Computed values

When orthorhombic AlIr₂LaB [Cmcm] is calculated with r²SCAN, the average QTAIM atomic volume of La is 20.0 Å3, the average QTAIM atomic volume of Ir is 25.3 Å3, the average QTAIM atomic volume of Al is 6.3 Å3 and the average QTAIM atomic volume of B is 9.5 Å3.

When monoclinic Pt₈RuFe₂ [C2/m] is calculated with r²SCAN, the average QTAIM atomic volume of Fe is 9.6 Å3, the average QTAIM atomic volume of Ru is 13.3 Å3 and the average QTAIM atomic volume of Pt is 16.3 Å3.

We ran r²SCAN on cubic AuCuZr₆ [Pm3̄] and found that its average QTAIM atomic volume of Zr is 18.6 Å3, its average QTAIM atomic volume of Cu is 23.3 Å3 and its average QTAIM atomic volume of Au is 29.3 Å3.

We ran r²SCAN on orthorhombic NiCa₂Ge₃ [Fmmm] and found that its average QTAIM atomic volume of Ca is 14.3 Å3, its average QTAIM atomic volume of Ni is 19.9 Å3 and its average QTAIM atomic volume of Ge is 26.1 Å3.

We ran r²SCAN on Tl2NpTa3O12 [R-3m] and found that its average QTAIM atomic volume of Tl is 34.5 Å3, its average QTAIM atomic volume of Np is 13.2 Å3, its average QTAIM atomic volume of Ta is 9.0 Å3 and its average QTAIM atomic volume of O is 15.3 Å3.

When LaAgSn2 [Cmcm] is calculated with r²SCAN, the average QTAIM atomic volume of La is 26.0 Å3, the average QTAIM atomic volume of Ag is 22.6 Å3 and the average QTAIM atomic volume of Sn is 29.5 Å3.

We ran r²SCAN on monoclinic Al₃Mg₆Ba [P2₁/c] and found that its average QTAIM atomic volume of Ba is 29.2 Å3, its average QTAIM atomic volume of Mg is 13.9 Å3 and its average QTAIM atomic volume of Al is 42.6 Å3.

When trigonal Rh₃ZrHf₂ [P3̄m1] is calculated with r²SCAN, the average QTAIM atomic volume of Hf is 13.3 Å3, the average QTAIM atomic volume of Zr is 14.0 Å3 and the average QTAIM atomic volume of Rh is 21.4 Å3.

We ran r²SCAN+U+rVV10 on triclinic AuCuRbCl₆ [P1] and found that its average QTAIM atomic volume of Rb is 28.6 Å3, its average QTAIM atomic volume of Cu is 13.8 Å3, its average QTAIM atomic volume of Au is 20.7 Å3 and its average QTAIM atomic volume of Cl is 29.9 Å3.

When Ca3Pd4Sb4 [Immm] is calculated with r²SCAN, the average QTAIM atomic volume of Ca is 13.9 Å3, the average QTAIM atomic volume of Pd is 21.5 Å3 and the average QTAIM atomic volume of Sb is 29.0 Å3.

When TlSc3N2 [P63/mmc] is calculated with r²SCAN, the average QTAIM atomic volume of Tl is 31.1 Å3, the average QTAIM atomic volume of Sc is 10.2 Å3 and the average QTAIM atomic volume of N is 14.8 Å3.

When triclinic C₁₄H₁₄N₄O₄ [P1̄] is calculated with r²SCAN+rVV10, the average QTAIM atomic volume of C is 8.9 Å3, the average QTAIM atomic volume of H is 5.4 Å3, the average QTAIM atomic volume of O is 17.5 Å3 and the average QTAIM atomic volume of N is 13.4 Å3.